Computed values

| Compound | Symmetry | System | Functional | Remark | Principal ⁶⁹Ga hyperfine value (smallest in size) [MHz] | Principal ⁶⁹Ga hyperfine value (middle in size) [MHz] | Principal ⁶⁹Ga hyperfine value (largest in size) [MHz] |
|---|---|---|---|---|---|---|---|
| baddeleyite (ZrO2) | - | Ga-on-Zr substitution neighboring a Cl-on-O substitution, charge -1, spin 1/2, on the O site with 3 Zr at a mean 2.09 Å, about C1 symmetry, nucleus: Ga with 5 O at 1.90 to 2.11 Å and 1 Cl at 2.34 Å, part of the defect, 4.63 Å from the atom with the most spin | hybrid DFT (HSE06) | this charge is never the stable one; the isotropic part lacks core polarization | 1.42 | 1.64 | 1.77 |
| zinc-blende GaAs | F-43m | Ga on As's site next to S on As's site, charge 0, spin 1/2, about C1 symmetry, nucleus: Ga with 4 Ga at 2.37 to 2.52 Å, part of the defect and with the most spin | hybrid DFT (HSE06) | sensitive to the k-mesh; the isotropic part lacks core polarization | 90.5 | -143 | -146 |
| wurtzite GaN | P63mc, hexagonal | Mg-on-Ga substitution neighboring a Li-on-Ga substitution, charge -1, spin 1, about Cs symmetry, nucleus: Ga with 4 N at 1.92 to 1.96 Å, 5.13 Å from the atom with the most spin | hybrid DFT (HSE06) | the isotropic part lacks core polarization | -45.3 | -48.4 | -49.5 |
| cubic diamond (C) | - | Ga at a substitutional site, charge +1, spin 1, about C3v symmetry, nucleus: Ga with 4 C at 1.76 to 1.82 Å, part of the defect, 1.82 Å from the atom with the most spin | hybrid DFT (HSE06) | probably depends on the cell's size; the isotropic part lacks core polarization | -115 | -115 | -223 |
| β-Ga2O3 | C2/m, monoclinic | In-on-Ga substitution neighboring a Ca-on-Ga substitution, charge 0, spin 1/2, on the Ga site with 6 O at a mean 2.00 Å and the Ga site with 6 O at a mean 2.00 Å, about C1 symmetry, nucleus: Ga with 4 O at 1.81 to 1.90 Å, 1.9 Å from the atom with the most spin | hybrid DFT (HSE06) | the isotropic part lacks core polarization | -70.7 | -75.6 | -77.7 |
| 4H-SiC | P63mc, hexagonal | C monovacancy neighboring a Ga-on-Si substitution, 4H polytype, charge 0, spin 1/2, on the hexagonal site of Si and the quasi-cubic site of C, about Cs symmetry, nucleus: Ga with 3 C at 1.98 to 2.00 Å, part of the defect, 3.11 Å from the atom with the most spin | hybrid DFT (HSE06) | rough, as it's sensitive to the k-mesh; the isotropic part lacks core polarization | -49.3 | -54.6 | -62.0 |
| α-Al2O3 | R-3c | Ga on Al's site next to La on Al's site, charge +1, spin 1/2, about C1 symmetry, nucleus: Ga with 5 O at 1.82 to 2.12 Å, part of the defect, 2.36 Å from the atom with the most spin | hybrid DFT (HSE06) | the isotropic part lacks core polarization | -50.3 | -52.2 | -56.8 |
| 3C-GaP | - | interstitial H atom neighboring a Mg-on-Ga substitution, charge -1, spin 1/2, about Cs symmetry, nucleus: Ga with 4 P at 2.32 to 2.37 Å, 7.76 Å from the atom with the most spin | hybrid DFT (HSE06) | this charge is never the stable one; the isotropic part lacks core polarization | 124 | 124 | 136 |
| HfZrO4 | Pc | Ga on Hf's site next to W on Hf's site, polar orthorhombic phase, Hf and Zr in alternate (001) planes, charge -1, spin 1, about C1 symmetry, nucleus: Ga with 5 O at 1.94 to 2.09 Å, part of the defect, 3.65 Å from the atom with the most spin | hybrid DFT (HSE06) | the isotropic part lacks core polarization | 31.6 | 31.7 | 34.6 |
| InGaZnO4 | P2/m | W on In's site next to Zn on Ga's site, Ga and Zn ordered in rows, charge +1, spin 1/2, on the In site with 6 O at a mean 2.19 Å, about C1 symmetry, nucleus: Ga with 5 O at 1.86 to 2.12 Å, 3.64 Å from the atom with the most spin | hybrid DFT (HSE06) | the isotropic part lacks core polarization | 30.6 | 30.6 | 34.8 |